With r2SCAN+rVV10 on r2SCAN geometries, we obtain for cleavage through a sheet of P on Si sites in the (111) plane of Si (Fd-3m) (3.9 P per nm² or 1 per 2 primitive cells of the plane, neutral cell, cut between atomic planes 2.36 Å apart) (remark: not checked against measurements) a change in the rigid work of separation per P atom (from the pure crystal's) of -1.55 eV, a peak traction (in rigid separation, estimated at r2SCAN's peak opening) of 18.0 GPa and a relative change in the peak traction (from the pure crystal's, estimated at r2SCAN's peak opening) of -20.7 %.